Simulation summary

At the LDA level, Ta4NiP(101) surface (P4/mcc) (3.8 Å thick film) (remark: doubtful: it includes the strain energy of another functional's geometry) shows a surface energy per unit area of 2.94 J m⁻².
According to r2SCAN+D4, the (11-20) surface of CuInO3 (R3m) (8.5 Å film) (remark: doubtful: the cells may differ in a second way, such as a distortion that only some of them made, so their differences needn't come from the stated change) has a surface energy per unit area of 1.16 J m⁻².
At the SOGGA level, Pd5Ge(110) surface (C2/m) (13.3 Å thick film) (remark: doubtful: it includes the strain energy of another functional's geometry) shows a surface energy per unit area of 1.69 J m⁻².
According to LDA, Nb2WRuO8(010) surface (Cmmm) (10.3 Å thick film) (remark: doubtful: it includes the strain energy of another functional's geometry) has a surface energy per unit area of 1.47 J m⁻².
According to HSE, Ba2CaMoO6(010) surface (C2/m) (11.7 Å thick film) (remark: doubtful: it includes the strain energy of another functional's geometry) has a surface energy per unit area of 0.91 J m⁻².
According to LDA, CsBr3(11-20) surface (R-3m) (6.4 Å thick film) (remark: doubtful: it includes the strain energy of another functional's geometry) has a surface energy per unit area of 0.13 J m⁻².
According to PET-OMat-S (machine-learned potential), LaSnSe(100) surface (P4/nmm) (16.7 Å thick film) has a surface energy per unit area of 0.78 J m⁻².
At the r²SCAN level, the (010) surface of Nb2Te3 (P21/m) (7.2 Å film) shows a surface energy per unit area of 0.67 J m⁻².
According to BEEF-vdW, the (110) surface of ZrIrNiAl (F-43m) (8.8 Å film) (remark: doubtful: it includes the strain energy of another functional's geometry) has a surface energy per unit area of 1.68 J m⁻².
According to BEEF-vdW, BeZnS2(010) surface (Cm) (3.6 Å thick film) (remark: doubtful: it includes the strain energy of another functional's geometry) has a surface energy per unit area of 0.40 J m⁻².
According to r²SCAN, Fe3Co2Ni7(001) surface (C2) (18.1 Å thick film) (remark: doubtful: it includes the strain energy of another functional's geometry) has a surface energy per unit area of 2.40 J m⁻².
At the PET-MAD-S 1.6 (machine-learned potential) level, Ga3As2Sb(10-10) surface (P31m) (12.3 Å thick film) shows a surface energy per unit area of 0.51 J m⁻².